Calculated properties

Within rev-vdW-DF2, the band of the antisymmetric Hf-N stretch of N bonded to two C and Hf (mixed with the rock of CH3 bonded to N; symmetric N-C stretch of CH3 bonded to N; one mode per cell) at the reacting site after the step La-O-H* + Hf(NMe2)4 → La-O-Hf(NMe2)3* + HNMe2 (earlier: LaCp3 binds at O-H and loses Cp as CpH, then H2O replaces the grafted group's Cp with OH, releasing CpH (twice)) on hydroxylated α-cristobalite SiO2(101) (single silanols, 4.9 OH/nm²) (1.6 nm² supercell) (remark: other bonds also changed, which the equation doesn't show; the product may have lower forms) is found to have an average length of the bonds undergoing the stretching vibration of 2.045 angstrom.